DFT results

compound & space group & method & magnetic moment per atom [μ_B/atom] \\
\hline
V2FeCo & P4/mmm & r²SCAN & 0.31 \\